Calculated properties

Calculations on ZrO2 (polar orthorhombic, No. 29) doped with Ge and Ce on 3.12% and 3.12% of the cation sites respectively (zero stress, single Zr30GeCeO64 SQS, homogeneous polarization switching via the tetragonal phase) with r²SCAN+rVV10 yield a mean travel of the anions relative to the cations of 0.516 Å and an effective charge of an anion over its travel of -1.95 e.
Calculations on ZrO2 (polar orthorhombic, No. 29) doped with La and W on 12.5% and 6.25% of the cation sites respectively (zero stress, single Zr26La4W2O64 SQS, homogeneous polarization switching via the tetragonal phase) with r²SCAN+rVV10 (remark: the tetragonal structure is distorted) yield a mean travel of the anions relative to the cations of 0.448 Å and an effective charge of an anion over its travel of -1.95 e.
With r²SCAN+rVV10, we obtain for polar orthorhombic Hf0.5Zr0.5O2 (space group 29) with cation-site Ba at 3.12% and compensating O vacancies on 1.56% of the O sublattice ((001) film, +1% biaxial strain, Zr16Hf15BaO63 SQS cell, homogeneous polarization switching with polar and spacer layers interchanged) a mean travel of the anions relative to the cations of 0.516 Å and an effective charge of an anion over its travel of -1.92 e.
Calculations on polar orthorhombic Hf0.5Zr0.5O2 (space group 29) with cation-site Er at 6.25% and compensating O vacancies on 1.56% of the O sublattice ((001) thin film, in-plane biaxial strain -2%, one Hf15Zr15Er2O63 quasirandom supercell, homogeneous ferroelectric switching with the path passing through the tetragonal polymorph) with r²SCAN+rVV10 yield a mean travel of the anions relative to the cations of 0.559 Å and an effective charge of an anion over its travel of -2.03 e.
With r²SCAN+rVV10, we obtain for Mg-Hf co-doped wurtzite AlN with 8.33% Mg and 8.33% Hf on the cation sites (biaxially strained (0%) (0001) film, single Al40Mg4Hf4N48 SQS, coherent polarization reversal through the layered hexagonal phase) a mean travel of the anions relative to the cations of 1.132 Å and an effective charge of an anion over its travel of -2.98 e.
Calculations on polar orthorhombic HfO2 (space group 29) with cation-site Sc at 12.5% and compensating O vacancies on 3.12% of the O sublattice ((001) film with εxx = εyy = +2% in the film plane, one Hf28Sc4O62 SQS supercell, homogeneous reversal via space group Pbcm, O atoms traversing the cation planes) with r²SCAN+rVV10 (remark: includes an atom's hop to another site) yield a mean travel of the anions relative to the cations of 0.735 Å and an effective charge of an anion over its travel of -2.07 e.
With r²SCAN+rVV10, we obtain for wurtzite ZnO doped with 25% Cd on the cation sites (biaxially strained (-2%) (0001) film, single Zn36Cd12O48 SQS, coherent polarization reversal through the layered hexagonal phase) a mean travel of the anions relative to the cations of 1.405 Å and an effective charge of an anion over its travel of -1.95 e.
Calculations on polar orthorhombic HfO2 (space group 29) with cation-site Tb at 6.25% and compensating O vacancies on 1.56% of the O sublattice (zero stress, single Hf30Tb2O63 SQS, homogeneous polarization switching via the tetragonal phase) with r²SCAN+rVV10 (remark: the tetragonal structure is distorted) yield a mean travel of the anions relative to the cations of 0.537 Å and an effective charge of an anion over its travel of -1.95 e.
With r²SCAN+rVV10, we obtain for polar orthorhombic Hf0.5Zr0.5O2 (space group 29) with cation-site Sc at 12.5% and compensating O vacancies on 3.12% of the O sublattice ((001) film, -2% biaxial strain, Hf14Zr14Sc4O62 SQS cell, homogeneous polarization switching with polar and spacer layers interchanged) (remark: the polar phase is strongly distorted) a mean travel of the anions relative to the cations of 0.428 Å and an effective charge of an anion over its travel of -2.05 e.
Calculations on Be-Hf co-doped wurtzite GaN with 16.7% Be and 16.7% Hf on the cation sites (fully relaxed, one Ga32Be8Hf8N48 SQS, uniform switching through the layered hexagonal (P6_3/mmc) structure) with r²SCAN+rVV10 yield a mean travel of the anions relative to the cations of 1.187 Å and an effective charge of an anion over its travel of -2.96 e.
With r²SCAN+rVV10, we obtain for polar orthorhombic (Pca21) Hf0.5Zr0.5O2 with Mg on 3.12% of the cation sites and compensating vacancies on 1.56% of the O sites ((001) film at +3% biaxial strain, one quasi-random Zr16Hf15MgO63 cell, uniform polarization reversal with oxygen crossing the cation planes, through Pbcm) a mean travel of the anions relative to the cations of 0.771 Å and an effective charge of an anion over its travel of -2.08 e.
With r²SCAN+rVV10, we obtain for Hf0.5Zr0.5O2 in the polar orthorhombic (Pca2₁) phase with anion-site N (3.12%) and compensating vacancies on 1.56% of the O sites ((111) film with εxx = εyy = +2% in the film plane, one Hf16Zr16O61N2 SQS supercell, homogeneous reversal via space group Pbcm, O atoms traversing the cation planes) a mean travel of the anions relative to the cations of 0.758 Å and an effective charge of an anion over its travel of -2.03 e.
With r²SCAN+rVV10, we obtain for polar orthorhombic (Pca21) ZrO2 with Ge on 3.12% of the cation sites and Ti on 3.12% of the cation sites (stress-free, one quasi-random Zr30GeTiO64 cell, uniform polarization reversal with oxygen crossing the cation planes, through Pbcm) a mean travel of the anions relative to the cations of 0.754 Å and an effective charge of an anion over its travel of -2.03 e.
With r²SCAN+rVV10, we obtain for polar orthorhombic (Pca21) Hf0.5Zr0.5O2 with Al on 6.25% of the cation sites and Ta on 6.25% of the cation sites ((001) film at 0% biaxial strain, one quasi-random Hf14Zr14Al2Ta2O64 cell, uniform polarization reversal with oxygen crossing the cation planes, through Pbcm) a mean travel of the anions relative to the cations of 0.756 Å and an effective charge of an anion over its travel of -2.03 e.
Calculations on Be-Ge co-doped wurtzite AlN with 16.7% Be and 16.7% Ge on the cation sites (fully relaxed, one Al32Be8Ge8N48 SQS, uniform switching through the layered hexagonal (P6_3/mmc) structure) with r²SCAN+rVV10 yield a mean travel of the anions relative to the cations of 1.186 Å and an effective charge of an anion over its travel of -2.97 e.
With r²SCAN+rVV10, we obtain for polar orthorhombic (Pca21) Hf0.75Zr0.25O2 with Sc on 6.25% of the cation sites and compensating vacancies on 1.56% of the O sites (stress-free, one quasi-random Hf23Zr7Sc2O63 cell, uniform polarization reversal with oxygen crossing the cation planes, through Pbcm) a mean travel of the anions relative to the cations of 0.702 Å and an effective charge of an anion over its travel of -2.03 e.
Calculations on wurtzite GaN doped with 8.33% In on the cation sites (biaxially strained (+1%) (0001) film, single Ga44In4N48 SQS, coherent polarization reversal through the layered hexagonal phase) with r²SCAN+rVV10 yield a mean travel of the anions relative to the cations of 1.250 Å and an effective charge of an anion over its travel of -3.00 e.
Calculations on HfO2 (polar orthorhombic, No. 29) doped with Sc and V on 3.12% and 3.12% of the cation sites respectively (no applied stress, Hf30ScVO64 quasirandom supercell (one configuration), homogeneous reversal via polar-spacer layer interchange) with r²SCAN+rVV10 yield a mean travel of the anions relative to the cations of 0.538 Å and an effective charge of an anion over its travel of -1.93 e.
With r²SCAN+rVV10, we obtain for polar orthorhombic HfO2 (space group 29) with cation-site Lu at 6.25% and compensating O vacancies on 1.56% of the O sublattice ((111) film with εxx = εyy = -2% in the film plane, one Hf30Lu2O63 SQS supercell, homogeneous reversal via space group Pbcm, O atoms traversing the cation planes) a mean travel of the anions relative to the cations of 0.677 Å and an effective charge of an anion over its travel of -2.03 e.
With r²SCAN+rVV10, we obtain for Zn-Ti co-doped wurtzite AlN with 16.7% Zn and 16.7% Ti on the cation sites (biaxially strained (-1%) (0001) film, single Al32Zn8Ti8N48 SQS, coherent polarization reversal through the layered hexagonal phase) a mean travel of the anions relative to the cations of 1.219 Å and an effective charge of an anion over its travel of -2.95 e.
With r²SCAN+rVV10, we obtain for polar orthorhombic (Pca21) Hf0.75Zr0.25O2 with Ca on 3.12% of the cation sites and compensating vacancies on 1.56% of the O sites (stress-free, one quasi-random Hf23Zr8CaO63 cell, uniform polarization reversal with the polar and spacer layers swapping roles) a mean travel of the anions relative to the cations of 0.538 Å and an effective charge of an anion over its travel of -1.95 e.
With r²SCAN+rVV10, we obtain for polar orthorhombic ZrO2 (space group 29) with cation-site Ba at 6.25% and compensating O vacancies on 3.12% of the O sublattice ((111) film with εxx = εyy = 0% in the film plane, one Zr30Ba2O62 SQS supercell, homogeneous reversal via space group Pbcm, O atoms traversing the cation planes) a mean travel of the anions relative to the cations of 0.654 Å and an effective charge of an anion over its travel of -2.03 e.